According to AM05, cubic Ni2WSb in Fm-3m, no. 225 has a DOS near E_F (about ±0.2 eV) of 1.242 states/eV per atom, a Fermi velocity averaged over the Fermi surface of 2.528 10⁵ m/s and a largest on-site spin moment of 0.002 μ_B.